Calculated properties

When the (1 1 0) HfZr₄N₅ surface (#87) (terminated by ZrN over ZrN and HfN) is calculated with r2SCAN, the γ_surf is 2.27 J m-2.

When the (0 0 1) Cd₄Te₃Se surface (#25) (terminated by a half layer of Cd over TeSe, from the bulk band edges) is calculated with HSE06, the CBM depth below vacuum is 4.18 eV.

When the (0 1 0) Ho₂Ni₂Pb surface (#65) (terminated by a half layer of Pb over Ho) is calculated with r2SCAN, the displacement of surface lead atoms away from the middle of the slab is -0.10 Å.

We ran r2SCAN with HSE06 band edges on CdP₂ (#98) and found that its p-type doping limit above the VBM is 0.04 eV and its n-type Fermi-level limit below the conduction band edge is -0.38 eV.

When the point defect V_Ga in MgGa₂Se₂S₂ (#166) is calculated with r2SCAN+rVV10 with HSE06 band edges (remark: further charges may be stable), the (2+/+) charge transition level above the VBM is 0.04 eV, the (2+/+) charge transition level below the CBM is 2.34 eV, the (+/-) charge transition level above the VBM is 1.05 eV, the (+/-) charge transition level below the CBM is 1.32 eV, the (-/3-) charge transition level above the VBM is 1.87 eV and the (-/3-) charge transition level below the CBM is 0.51 eV.

When the (011̄20) Mg₄ZnSe₅ surface (#160) (terminated by Mg₄ZnSe₅ over Mg₄ZnSe₅, from the bulk band edges) is calculated with r2SCAN+rVV10, the valence band maximum below the vacuum level is 6.26 eV.

When the (101̄0) Zr₅Pb₃Sb surface (#193) (terminated by Pb over Zr) is calculated with r2SCAN, the average surface stress (f_xx + f_yy)/2 (positive in tension) is 2.0 N/m.

When the (10-10) surface of Cr6C2N (P-31m) (ending in Cr2N over Cr2C and, on the other side, ending in Cr2C over Cr2C) is calculated with r2SCAN, the mean E_surf is 2.51 J m-2 and the mean surface stress (f_xx + f_yy)/2 (tension positive) is 0.4 N/m.

When the (1 0 1̄) Ca₂MgSi₂O₇ surface (#14) (terminated by a half layer of O over Ca, a half layer of O and Mg, from the bulk band edges) is calculated with HSE06, the CBM depth below vacuum is 0.11 eV.

When Bᵢ diffusion in tetragonal ZrO₂ (#137) (q = +3) is calculated with HSE06 (remark: With this defect the whole of the smaller supercell can distort from the tetragonal structure, and fall in r2SCAN by 0.2 eV), the migration energy for two-dimensional diffusion in the (0 0 1) plane is 1.13 eV.

We ran HSE06 on B on Si's site next to a vacancy of O in α-quartz SiO2 (P3221) and found that its complex binding energy (positive = bound) for B_Si⁻ + V_O²⁺ ⇌ (B_Si-V_O)⁺ is 4.79 eV, its complex binding energy (positive = bound) for B_Si⁰ + V_O⁰ ⇌ (B_Si-V_O)⁰ is 3.18 eV and its complex binding energy (positive = bound) for B_Si⁻ + V_O⁰ ⇌ (B_Si-V_O)⁻ is -0.16 eV.

When the (1 1 0) Sc₄O₅ surface (#87) (terminated by O over Sc and O) is calculated with r2SCAN, the electron work function is 2.96 eV.